NiTa2H (I4/mcm), element: H | PBEsol, harmonic | PBEsol rms displacement of H along one axis at 298 K: 0.126 Å